Simulation summary

r2SCAN+rVV10 predicts that HgPbS2 (#115) has an electron effective mass of 0.27 m₀. MN12-L predicts that Ag4HF3 (#221) has an electron effective mass of 0.46 m₀. DFT-PBEsol predicts that perovskite yttrium orthochromite (remark: not the ground state; doubtful: the result may have an error that comes from the set-up or the analysis) has an electron effective mass of 1.29 m₀. TASK gives H3Te2 (#1) an electron effective mass of 0.55 m₀. Experiment gives SiO2 (amorphous) an electron mass of 0.5 m_e (film, tunnelling effective mass, thermally grown thin oxide, Fowler-Nordheim tunnelling). DFT-PBEsol gives silicon dioxide (#182) (-0.8% uniaxial strain along [0001]) an electron effective mass of 0.57 m₀. DFT-PBEsol gives In3Al5P6As2 (R3m) an electron effective mass of 0.37 m₀. MS-PBEl predicts that C4H9Cl2F3O3PSeSb (#14) has an electron effective mass of 2.32 m₀. r2SCAN+D3(BJ) gives C8H26Al2N4 (P-1) (at 3 GPa) an electron effective mass of 1.22 m₀. MVS gives ordered MgTiIrIn0.5Al0.5 (#115) (-1% biaxial strain in the (001) plane) (remark: doubtful) an electron effective mass of 0.98 m₀. HISS gives C6H6N4O2 (P-1) (-1% biaxial strain in the (100) plane) (remark: doubtful) an electron effective mass of 2.52 m₀. HSE12 gives C8H18N2Te4 (C2/m) (+0.75% biaxial strain in the (100) plane) an electron effective mass of 1.16 m₀. r2SCAN+D3(BJ) predicts that cyclododecasulfur (sulphur) (at 1.5 GPa) has an electron effective mass of 0.56 m₀. Measurements on unstrained SiC (phase not stated) find an electron mass of 0.6 m_e (mean value). DFT-PBEsol predicts that carborundum (#156) (-2% biaxial strain in the (11-20) plane) has an electron effective mass of 0.35 m₀. GAM gives ordered In0.2Ga0.2Al0.6Sb (#8) (+0.8% biaxial strain in the (001) plane) (remark: doubtful: the gap is so narrow that the bands may be inverted) an electron effective mass of 0.02 m₀. r2SCAN+D3(BJ) gives C2H9N11O8 (C2/c) (at 0.5 GPa) (remark: doubtful: two programs disagree under rVV10) an electron effective mass of 5.49 m₀. SOGGA11 gives Sr3MgFe2O9 (#164) (-4.5% biaxial strain in the (0001) plane, other dimensions held) (remark: doubtful) an electron effective mass of 2.15 m₀. Experimentally, unstrained CaO (phase not stated) has an electron mass of 0.5 m_e (700 K, Hall mobility). GLLB-SC predicts that calcia (-3.6% biaxial strain in the (110) plane) has an electron effective mass of 0.62 m₀. DFT-PBEsol predicts that Sc2VPO8 (#38) has an electron effective mass of 1.78 m₀. DFT-r2SCAN predicts that MgC2 (P42/mnm) (+3% biaxial strain in the (100) plane, other dimensions held) has an electron effective mass of 0.45 m₀. DFT-r2SCAN predicts that ordered Cd0.25Mg0.75Se0.5Te0.5 (#160) has an electron effective mass of 0.19 m₀. DFT-PBEsol gives wolframite-type magnesium tungsten oxide an electron effective mass of 2.27 m₀. DFT-PBEsol predicts that LiNbO3-type ZnGeO3 (R3c) has an electron effective mass of 0.22 m₀. AM05 gives In2Zn2O5 (P-3m1) an electron effective mass of 0.19 m₀. DFT (LDA) gives ScSb3Se4Te2 (#8) an electron effective mass of 0.29 m₀.